Computed values

Formula  Case  Method  Remark  Result
InGaZnO4 (R3m) with Tl on 6.25% of the In sites (7.7×10²⁰ cm⁻³)  crystal with Ga and Zn in separate layers, periodic array of neutral dopants, at the undoped r2SCAN lattice, site symmetry 3m  r2SCAN  not checked against measurements  average bond length around Tl 2.268 angstrom; min. NN distance of Tl 2.261 angstrom; maximum Tl–ligand bond length 2.274 angstrom; magnitude of the Tl off-centring from the lattice site 0.03 angstrom; avg. NN bond length of the replaced host atom (undoped) 2.188 angstrom
F-43m SiGe containing 7.3×10²⁰ cm⁻³ of Tl_Ge defects (3.12% of Ge sites)  long-range-ordered alloy, periodic impurities in the neutral charge state, lattice vectors from r2SCAN before doping, defect point group -43m  r2SCAN  not checked against measurements  average bond length around Tl 2.528 angstrom; magnitude of the Tl off-centring from the lattice site 0.00 angstrom; avg. NN bond length of the replaced host atom (undoped) 2.402 angstrom